Relaxed structures from a DFT study of these cases:
- the reaction Hf(NMe2)* + F* + HNMe2(g) → Hf(NMe2)2* + HF(g) at a top Hf atom (originally bonded to 6 F; already out on the surface, 6.3 Å from its lattice site) on fluorinated monoclinic HfO2(-111), with 18.3 F per nm²
- the reaction Hf(NMe2)2* + 2 F* → Hf vacancy + HfF2(NMe2)2(g) at a top Hf atom (originally bonded to 6 F; already out on the surface, 6.3 Å from its lattice site) on fluorinated monoclinic HfO2(-111), with 18.3 F per nm²
- the reaction Hf* + 4 F* → Hf vacancy + HfF4(g) at a top Hf atom (originally bonded to 6 F; already out on the surface, 6.3 Å from its lattice site) on fluorinated monoclinic HfO2(-111), with 18.3 F per nm²
- the reaction Hf* + 4 F* + 2 HNMe2(g) → Hf vacancy + HfF2(NMe2)2(g) + 2 HF(g) at a top Hf atom (originally bonded to 6 F; already out on the surface, 6.3 Å from its lattice site) on fluorinated monoclinic HfO2(-111), with 18.3 F per nm²
- the reaction Hf(NMe2)* + F* + Ga(NMe2)3(g) → Hf(NMe2)2* + GaF(NMe2)2(g) at a top Hf atom (originally bonded to 6 F; already out on the surface, 6.3 Å from its lattice site) on fluorinated monoclinic HfO2(-111), with 18.3 F per nm²
- the reaction Hf* + 4 F* + 2 Ga(NMe2)3(g) → Hf vacancy + HfF2(NMe2)2(g) + 2 GaF(NMe2)2(g) at a top Hf atom (originally bonded to 6 F; already out on the surface, 6.3 Å from its lattice site) on fluorinated monoclinic HfO2(-111), with 18.3 F per nm²
- a top Hf atom (originally bonded to 6 F; already out on the surface, 6.3 Å from its lattice site) carrying 1 NMe2 (the surface has 1 F fewer) on fluorinated monoclinic HfO2(-111), with 18.3 F per nm²
- a top Hf atom (originally bonded to 6 F; already out on the surface, 6.3 Å from its lattice site) carrying 2 NMe2 (the surface has 2 F fewer) on fluorinated monoclinic HfO2(-111), with 18.3 F per nm²

They can include metastable forms and reference structures, such as a clean host or a free molecule. Learned potentials proposed many of the starting structures, and made any amorphous part.

A slab (C4F46H12Hf36N2O48), relaxed in r2SCAN+rVV10 with the first 48 atoms held:
148
Lattice="11.8704 0 0 -4.9449 11.0328 0 0 0 30" pbc="T T F"
F 9.338 1.95 6.002
F 3.736 5.632 6
F -1.868 9.308 6
F 6.496 1.331 6.55
F 0.893 5.012 6.549
F 7.156 8.689 6.55
F 2.478 2.904 6.79
F 8.741 6.584 6.793
F 3.136 10.257 6.793
F -0.059 2.375 6.91
F 6.208 6.051 6.912
F 0.603 9.726 6.913
F 7.902 3.656 7.112
F 2.297 7.333 7.113
F -3.308 11.009 7.113
F 10.588 0.273 7.436
F 4.982 3.952 7.436
F -0.624 7.63 7.437
O 4.238 0.622 7.831
Hf 9.644 2.478 7.787
O -1.368 4.301 7.831
Hf 4.039 6.155 7.787
O 4.898 7.978 7.832
Hf -1.566 9.832 7.787
Hf 6.326 0.195 8.047
Hf 0.721 3.875 8.045
Hf 6.986 7.552 8.046
Hf 3.796 2.488 8.232
Hf -1.809 6.166 8.234
Hf 4.457 9.844 8.233
F 8.348 0.873 8.5
F 2.743 4.551 8.499
F -2.862 8.229 8.502
Hf 0.484 0.349 8.714
Hf 6.749 4.027 8.713
Hf 1.143 7.705 8.713
F 1.806 2.053 8.871
O 5.873 2.157 8.941
F 8.072 5.729 8.873
O 0.267 5.835 8.941
F 2.467 9.407 8.875
O 6.533 9.512 8.942
O -0.677 2.062 9.205
O 5.588 5.74 9.205
O -0.017 9.419 9.206
O 8.494 3.226 9.455
O 2.889 6.904 9.455
O -2.716 10.583 9.456
O 3.813 2.916 10.169
O -1.809 6.576 10.186
O 4.488 10.277 10.169
O 6.622 0.203 10.503
O 0.992 3.886 10.496
O 7.281 7.54 10.556
O 0.212 0.262 10.805
O 6.482 3.94 10.802
O 0.872 7.616 10.811
Hf 5.502 1.969 11.098
Hf -0.141 5.673 11.121
Hf 6.174 9.334 11.134
O 4.2 0.423 11.207
Hf -0.27 2.31 11.243
O 4.86 7.775 11.223
O -1.4 4.08 11.289
Hf 5.977 5.996 11.334
Hf 0.366 9.682 11.299
Hf 8.53 3.483 11.462
Hf 2.941 7.172 11.47
Hf -2.679 10.857 11.529
O 9.663 1.702 11.588
O 4.023 5.363 11.587
O -1.567 9.046 11.56
Hf 8.403 0.105 11.727
Hf 2.762 3.752 11.739
Hf -2.825 7.475 11.796
O 1.712 1.865 12.031
O 2.425 9.192 12.004
O 8.024 5.481 12.068
O 7.276 1.941 12.313
O 1.636 5.609 12.319
O -3.947 9.301 12.352
O 4.442 2.805 12.632
O -1.159 6.471 12.692
O 5.129 10.174 12.66
F -0.225 2.667 13.322
O 0.451 10.1 13.329
O 5.986 6.4 13.369
O 2.673 0.056 13.61
F 8.816 3.642 13.639
O 3.223 7.342 13.621
O 3.092 11.004 13.815
O 2.413 3.679 13.873
O -3.24 7.344 13.885
Hf 7.629 5.453 14.147
F 0.752 7.518 14.08
Hf 2.112 9.174 14.085
Hf 1.401 1.72 14.248
O 6.457 3.799 14.238
O 0.18 0.101 14.359
Hf 2.084 5.683 14.386
Hf 7.537 1.963 14.525
Hf 4.545 3.288 14.62
F 6.173 8.734 14.615
Hf -3.517 9.38 14.614
O 5.639 1.382 14.723
Hf 5.161 10.735 14.714
F 9.672 1.66 14.777
F 0.17 5.234 14.818
Hf -1.25 6.922 14.765
O -1.477 8.906 14.776
O 4.031 5.227 15.016
Hf -0.683 10.805 15.032
Hf 4.841 7.077 15.128
F 3.241 1.785 15.298
F 3.855 9.094 15.297
F 9.305 5.442 15.389
F 1.009 9.662 15.723
F 6.624 6.136 15.772
F 0.771 2.498 15.864
F 2.399 6.942 15.921
F -2.633 10.726 15.992
F 7.742 0.631 16.142
F 8.066 8.452 16.258
F 7.606 2.943 16.365
F -0.58 7.023 16.548
F 4.961 3.06 16.622
F 5.558 10.582 16.567
F 4.643 0.433 16.979
F 4.841 7.381 16.99
Hf 6.327 1.608 17.577
H 6.327 4.588 17.88
H 1.705 8.931 18.542
H 3.779 10.339 18.504
H 8.557 1.057 18.612
H 0.14 9.739 18.74
N 1.778 11.03 18.66
C 6.323 4.323 18.936
C 8.137 0.101 18.977
C 1.189 9.767 19.033
N 6.316 2.875 19.131
H 5.438 4.783 19.393
H 7.21 4.772 19.398
H 8.317 0.094 20.06
H 1.25 9.604 20.116
C 6.381 2.565 20.549
H 6.342 1.489 20.708
H 7.303 2.959 21
H 5.539 3.023 21.082

A slab (C4F46H12Hf36N2O48), relaxed in r2SCAN+rVV10 with the first 48 atoms held:
148
Lattice="11.8704 0 0 -4.9449 11.0328 0 0 0 30" pbc="T T F"
F 9.338 1.95 6.002
F 3.736 5.632 6
F -1.868 9.308 6
F 6.496 1.331 6.55
F 0.893 5.012 6.549
F 7.156 8.689 6.55
F 2.478 2.904 6.79
F 8.741 6.584 6.793
F 3.136 10.257 6.793
F -0.059 2.375 6.91
F 6.208 6.051 6.912
F 0.603 9.726 6.913
F 7.902 3.656 7.112
F 2.297 7.333 7.113
F -3.308 11.009 7.113
F 10.588 0.273 7.436
F 4.982 3.952 7.436
F -0.624 7.63 7.437
O 4.238 0.622 7.831
Hf 9.644 2.478 7.787
O -1.368 4.301 7.831
Hf 4.039 6.155 7.787
O 4.898 7.978 7.832
Hf -1.566 9.832 7.787
Hf 6.326 0.195 8.047
Hf 0.721 3.875 8.045
Hf 6.986 7.552 8.046
Hf 3.796 2.488 8.232
Hf -1.809 6.166 8.234
Hf 4.457 9.844 8.233
F 8.348 0.873 8.5
F 2.743 4.551 8.499
F -2.862 8.229 8.502
Hf 0.484 0.349 8.714
Hf 6.749 4.027 8.713
Hf 1.143 7.705 8.713
F 1.806 2.053 8.871
O 5.873 2.157 8.941
F 8.072 5.729 8.873
O 0.267 5.835 8.941
F 2.467 9.407 8.875
O 6.533 9.512 8.942
O -0.677 2.062 9.205
O 5.588 5.74 9.205
O -0.017 9.419 9.206
O 8.494 3.226 9.455
O 2.889 6.904 9.455
O -2.716 10.583 9.456
O 3.789 2.903 10.18
O -1.807 6.57 10.175
O 4.481 10.282 10.168
O 6.594 0.2 10.461
O 0.973 3.834 10.468
O 7.277 7.555 10.495
O 0.216 0.256 10.81
O 6.482 3.935 10.809
O 0.863 7.626 10.811
Hf 5.492 1.973 11.054
Hf -0.096 5.646 11.092
Hf 6.16 9.317 11.095
O 4.879 7.766 11.233
O 4.207 0.432 11.285
Hf -0.282 2.29 11.256
O -1.38 4.075 11.345
Hf 5.967 5.984 11.294
Hf 0.364 9.667 11.308
Hf 8.536 3.496 11.527
O 4.03 5.345 11.524
Hf 2.919 7.127 11.508
Hf -2.674 10.851 11.518
O 9.634 1.69 11.586
O -1.58 9.045 11.551
Hf 8.356 0.108 11.709
Hf -2.854 7.463 11.738
Hf 2.707 3.811 11.765
O 8.011 5.535 12.028
O 2.422 9.221 11.979
O 1.75 1.845 12.061
O 1.648 5.583 12.196
O 7.201 1.894 12.29
O -3.959 9.27 12.336
O 4.485 2.92 12.645
O -1.157 6.538 12.636
O 5.106 10.2 12.633
F -0.251 2.45 13.344
O 5.923 6.185 13.371
O 0.443 9.967 13.373
O 8.656 3.633 13.632
O 3.394 7.457 13.55
O -2.247 10.968 13.636
O 8.034 0.003 13.886
O 2.347 3.648 13.931
O -3.231 7.299 13.876
Hf 7.656 5.366 14.144
F 0.874 7.392 14.065
Hf 2.182 9.092 14.066
Hf 1.454 1.633 14.262
F 0.004 4.953 14.302
O -4.729 11.03 14.298
F 6.165 8.647 14.43
Hf 7.671 2.05 14.461
Hf 4.475 3.3 14.542
Hf -3.509 9.313 14.542
F 5.579 1.314 14.552
Hf -1.17 6.778 14.607
Hf 5.201 10.674 14.597
O 6.415 3.716 14.697
F 9.721 1.576 14.903
Hf 4.807 6.995 14.997
O -1.477 8.724 15.006
O 3.993 5.152 15.119
Hf 1.83 5.405 15.126
Hf -0.668 10.597 15.114
F 3.903 9.176 15.307
F 3.341 1.8 15.36
F 9.359 5.493 15.449
F 6.649 6.151 15.736
F 1.137 9.569 15.732
F 0.666 2.249 15.868
F 2.707 7.099 15.904
F -2.687 10.692 15.948
F 0.15 6.43 16.153
F 7.558 1.741 16.336
F 7.774 8.605 16.3
F 5.75 10.371 16.52
F 1.881 4.419 16.701
F 5.136 7.698 16.848
F 4.651 0.199 16.87
H 3.379 9.056 17.838
Hf 6.44 9.028 18.141
H 1.336 1.248 18.294
H -1.967 10.443 18.588
H -0.366 0.943 18.676
F 7.183 7.414 18.847
C 3.466 9.507 18.828
H 3.021 10.511 18.783
N -4.058 10.293 18.863
C 0.66 0.691 18.957
H -2.551 8.859 19.151
C -2.699 9.937 19.23
N 4.85 9.56 19.267
H 2.852 8.907 19.513
H 0.825 1.05 19.982
H -2.485 10.231 20.267
C 4.943 10.107 20.61
H 9.454 0.083 20.66
H 5.983 10.166 20.931
H 4.4 9.481 21.33

A slab (C4F46H12Hf36N2O48), relaxed in r2SCAN+rVV10 with the first 48 atoms held:
148
Lattice="11.8704 0 0 -4.9449 11.0328 0 0 0 30" pbc="T T F"
F 9.338 1.95 6.002
F 3.736 5.632 6
F -1.868 9.308 6
F 6.496 1.331 6.55
F 0.893 5.012 6.549
F 7.156 8.689 6.55
F 2.478 2.904 6.79
F 8.741 6.584 6.793
F 3.136 10.257 6.793
F -0.059 2.375 6.91
F 6.208 6.051 6.912
F 0.603 9.726 6.913
F 7.902 3.656 7.112
F 2.297 7.333 7.113
F -3.308 11.009 7.113
F 10.588 0.273 7.436
F 4.982 3.952 7.436
F -0.624 7.63 7.437
O 4.238 0.622 7.831
Hf 9.644 2.478 7.787
O -1.368 4.301 7.831
Hf 4.039 6.155 7.787
O 4.898 7.978 7.832
Hf -1.566 9.832 7.787
Hf 6.326 0.195 8.047
Hf 0.721 3.875 8.045
Hf 6.986 7.552 8.046
Hf 3.796 2.488 8.232
Hf -1.809 6.166 8.234
Hf 4.457 9.844 8.233
F 8.348 0.873 8.5
F 2.743 4.551 8.499
F -2.862 8.229 8.502
Hf 0.484 0.349 8.714
Hf 6.749 4.027 8.713
Hf 1.143 7.705 8.713
F 1.806 2.053 8.871
O 5.873 2.157 8.941
F 8.072 5.729 8.873
O 0.267 5.835 8.941
F 2.467 9.407 8.875
O 6.533 9.512 8.942
O -0.677 2.062 9.205
O 5.588 5.74 9.205
O -0.017 9.419 9.206
O 8.494 3.226 9.455
O 2.889 6.904 9.455
O -2.716 10.583 9.456
O 3.804 2.9 10.17
O -1.811 6.568 10.188
O 4.484 10.284 10.173
O 6.618 0.197 10.505
O 0.988 3.884 10.492
O 7.282 7.538 10.559
O 0.212 0.26 10.809
O 6.487 3.941 10.798
O 0.875 7.614 10.817
Hf 5.493 1.972 11.097
Hf -0.14 5.67 11.121
Hf 6.175 9.335 11.135
O 4.204 0.427 11.246
Hf -0.267 2.306 11.246
O 4.866 7.778 11.233
O -1.396 4.074 11.304
Hf 5.975 5.991 11.327
Hf 0.369 9.677 11.306
Hf 8.538 3.474 11.456
O 4.014 5.37 11.543
Hf 2.944 7.167 11.466
O -1.573 9.044 11.548
Hf -2.679 10.854 11.541
O 9.66 1.693 11.589
Hf 8.398 0.093 11.739
Hf 2.766 3.759 11.742
Hf -2.822 7.473 11.799
O 1.715 1.869 12.035
O 2.449 9.195 12.002
O 8.026 5.469 12.072
O 7.271 1.932 12.295
O 1.635 5.596 12.324
O -3.95 9.297 12.355
O 4.489 2.909 12.619
O -1.158 6.469 12.693
O 5.109 10.18 12.663
F -0.259 2.605 13.333
O 0.45 10.009 13.328
O 5.962 6.33 13.367
O 2.67 0.054 13.618
F 8.786 3.602 13.635
O 3.224 7.311 13.606
O 2.406 3.661 13.874
O -3.247 7.33 13.89
O 3.06 10.991 13.91
Hf 7.629 5.453 14.142
F 0.752 7.476 14.101
Hf 2.114 9.117 14.081
Hf 1.405 1.709 14.259
O 0.182 0.087 14.368
Hf 2.08 5.666 14.393
O 5.549 1.344 14.506
Hf 7.438 1.936 14.486
O 6.505 3.772 14.463
Hf 4.521 3.264 14.646
F 6.173 8.709 14.588
Hf -3.507 9.369 14.629
Hf 5.18 10.724 14.712
F 0.167 5.202 14.815
Hf -1.252 6.901 14.775
O -1.476 8.882 14.782
F 9.547 1.617 14.926
O 4.02 5.211 15.024
Hf -0.663 10.788 15.056
Hf 4.834 7.06 15.155
F 3.222 1.796 15.346
F 3.876 9.069 15.278
F 9.301 5.412 15.388
F 1.082 9.675 15.719
F 6.644 6.18 15.762
F 0.737 2.479 15.86
F 2.433 6.966 15.899
F -2.627 10.714 15.994
F 8.046 8.456 16.268
F 7.356 1.673 16.445
F -0.566 6.993 16.545
F 5.003 3.082 16.609
F 5.521 10.54 16.566
F 4.733 0.397 16.899
F 4.834 7.36 17.009
H 2.897 10.433 17.382
Hf 5.9 1.872 18.229
H 6.785 5.529 18.329
H 8.91 4.235 18.501
C 2.848 10.351 18.468
H 5.265 4.721 18.741
H 2.443 9.359 18.709
N 6.964 3.472 18.825
H 3.877 10.392 18.847
N 6.978 0.376 19.017
H 8.833 2.541 19.026
C 6.33 4.771 18.981
C 8.376 3.524 19.149
F 4.344 2.069 19.312
H 6.417 5.132 20.014
H 8.538 3.852 20.185
C 6.911 0.312 20.471
H 1.535 10.395 20.814
H 7.91 0.413 20.915
H 6.29 1.119 20.872

A slab (C4F46H12Hf36N2O48), relaxed in r2SCAN+rVV10 with the first 48 atoms held:
148
Lattice="11.8704 0 0 -4.9449 11.0328 0 0 0 30" pbc="T T F"
F 9.338 1.95 6.002
F 3.736 5.632 6
F -1.868 9.308 6
F 6.496 1.331 6.55
F 0.893 5.012 6.549
F 7.156 8.689 6.55
F 2.478 2.904 6.79
F 8.741 6.584 6.793
F 3.136 10.257 6.793
F -0.059 2.375 6.91
F 6.208 6.051 6.912
F 0.603 9.726 6.913
F 7.902 3.656 7.112
F 2.297 7.333 7.113
F -3.308 11.009 7.113
F 10.588 0.273 7.436
F 4.982 3.952 7.436
F -0.624 7.63 7.437
O 4.238 0.622 7.831
Hf 9.644 2.478 7.787
O -1.368 4.301 7.831
Hf 4.039 6.155 7.787
O 4.898 7.978 7.832
Hf -1.566 9.832 7.787
Hf 6.326 0.195 8.047
Hf 0.721 3.875 8.045
Hf 6.986 7.552 8.046
Hf 3.796 2.488 8.232
Hf -1.809 6.166 8.234
Hf 4.457 9.844 8.233
F 8.348 0.873 8.5
F 2.743 4.551 8.499
F -2.862 8.229 8.502
Hf 0.484 0.349 8.714
Hf 6.749 4.027 8.713
Hf 1.143 7.705 8.713
F 1.806 2.053 8.871
O 5.873 2.157 8.941
F 8.072 5.729 8.873
O 0.267 5.835 8.941
F 2.467 9.407 8.875
O 6.533 9.512 8.942
O -0.677 2.062 9.205
O 5.588 5.74 9.205
O -0.017 9.419 9.206
O 8.494 3.226 9.455
O 2.889 6.904 9.455
O -2.716 10.583 9.456
O 3.804 2.901 10.171
O -1.81 6.568 10.188
O 4.484 10.285 10.173
O 6.618 0.196 10.504
O 0.99 3.884 10.494
O 7.282 7.538 10.559
O 0.212 0.26 10.808
O 6.487 3.942 10.798
O 0.876 7.614 10.816
Hf 5.494 1.972 11.099
Hf -0.139 5.669 11.122
Hf 6.174 9.335 11.135
O 4.203 0.426 11.244
Hf -0.266 2.307 11.247
O 4.865 7.778 11.232
O -1.395 4.075 11.304
Hf 5.976 5.991 11.328
Hf 0.37 9.677 11.302
Hf 8.537 3.474 11.457
O 4.015 5.37 11.548
Hf 2.945 7.166 11.467
O -1.573 9.044 11.547
Hf -2.68 10.854 11.535
O 9.663 1.693 11.59
Hf 8.398 0.095 11.74
Hf 2.769 3.757 11.746
Hf -2.822 7.472 11.798
O 1.715 1.867 12.036
O 2.448 9.195 12.004
O 8.026 5.471 12.072
O 7.273 1.932 12.29
O 1.636 5.597 12.325
O -3.951 9.298 12.355
O 4.488 2.901 12.626
O -1.157 6.469 12.693
O 5.108 10.178 12.662
F -0.251 2.614 13.334
O 0.45 10.013 13.324
O 5.965 6.335 13.368
O 2.669 0.053 13.612
F 8.786 3.609 13.634
O 3.225 7.313 13.61
O 2.406 3.661 13.879
O -3.246 7.332 13.889
O 3.062 10.992 13.911
Hf 7.63 5.455 14.145
F 0.751 7.481 14.096
Hf 2.116 9.12 14.083
Hf 1.404 1.71 14.26
O 0.181 0.087 14.373
Hf 2.081 5.667 14.393
O 5.559 1.343 14.523
Hf 7.45 1.941 14.496
O 6.505 3.775 14.46
F 6.172 8.713 14.597
Hf -3.51 9.369 14.624
Hf 4.528 3.265 14.66
Hf 5.176 10.723 14.712
F 0.167 5.207 14.821
Hf -1.25 6.902 14.773
O -1.476 8.884 14.775
F 9.573 1.623 14.884
O 4.02 5.213 15.026
Hf -0.666 10.787 15.024
Hf 4.837 7.06 15.156
F 3.226 1.788 15.339
F 3.871 9.068 15.285
F 9.306 5.416 15.384
F 1.086 9.691 15.718
F 6.644 6.184 15.764
F 0.752 2.478 15.87
F 2.417 6.96 15.904
F -2.632 10.715 15.987
F 8.049 8.461 16.268
F 7.415 1.705 16.437
F -0.561 7.015 16.543
F 5.002 3.072 16.617
F 5.481 10.565 16.576
F 4.689 0.369 16.901
F 4.824 7.355 17.01
Hf 5.809 1.716 18.237
H 1.942 9.066 18.407
H 0.296 9.664 18.649
F 6.926 3.191 18.714
H 3.837 10.555 18.665
N 6.752 0.078 18.914
C 1.324 9.747 19.008
H 2.65 3.44 19.11
H 4.303 4.089 19.08
H 8.523 1.191 19.203
C 8.157 0.166 19.297
N 4.183 2.003 19.362
C 3.654 3.344 19.547
H 2.342 1.001 19.611
H 3.784 0.001 19.854
C 3.366 0.998 20.008
H 1.351 9.386 20.044
H 3.356 10.886 20.338
H 3.578 3.596 20.613
H 3.305 1.17 21.091
